Computed values

| compound | space group | system | functional | remark | result |
|---|---|---|---|---|---|
| AlZnSbTe | #156 | - | HSE06+D3 | - | computed smallest direct gap 1.57 eV; computed Eg (with SOC) 1.32 eV; D_calc 5.09 g cm⁻³; E_compound − E_competing phases 15 meV per atom |
| Ca7Ge3N2 | #65 | (010) surface plane | DFT (r2SCAN) | - | γ_surf 0.79 J/m² |
| NiGeO3 | #15 | - | r2SCAN+U+rVV10 | - | computed smallest direct gap 2.74 eV |
| ZnCu2SiTe2Se2 | #5 | - | DFT (r2SCAN) | - | total magnetic moment per atom 0.00 μ_B/atom |
| Bi2AgF12 | #2 | - | r2SCAN+D4 | - | compression modulus 20 GPa |
| NaCsSe | #129 | - | hybrid DFT (HSE06) | - | computed smallest direct gap 3.10 eV |
| HfZnF6 | #225 | - | PBE0 | - | computed smallest direct gap 9.88 eV; D_calc 4.53 g cm⁻³; E_compound − E_competing phases -31 meV per atom |
| HfNi2Sb | #194 | species: O2 | DFT (r2SCAN) | - | energy liberated on incorporation of O2 9.63 eV per molecule; relative mass taken up as O2 in the first step 5.1 % |
| Hf2Cr2C3 | C2/m | - | r2SCAN+rVV10 | - | modulus of elasticity in shear 146 GPa; tensile modulus 351 GPa |
| TiZr48Si15 | #1 | - | DFT (r2SCAN) | - | computed band-gap energy 0.00 eV |
| AlZn3Zr2 | #166 | - | r2SCAN+rVV10 | - | atomic volume 16.6 Å3/atom |
| CoCu7Y24O48 | #2 | - | r2SCAN+U | the magnetic order is undecided | maximum local magnetic moment 1.78 μ_B; Js 0.02 T; magnetic energy difference ΔE = E_other − EFM (lowest-energy other order) 0.0 meV per magnetic atom |
| zircon VLuO4 | - | - | DFT (r2SCAN) | - | modulus of elasticity in shear 58 GPa; tensile modulus 155 GPa |
| La11V4O26 | P1 | - | r2SCAN+U | the magnetic order is undecided | maximum local magnetic moment 0.70 μ_B; Js 0.02 T; magnetic energy difference ΔE = E_other − EFM (lowest-energy other order) 0.0 meV per magnetic atom |
| NiSi2P3 | #44 | (100) surface plane, nonmagnetic calculation | DFT (r2SCAN) | - | work function 5.32 eV |
| IrOs2 | #63 | (001) surface plane | DFT (r2SCAN) | - | work function 5.50 eV |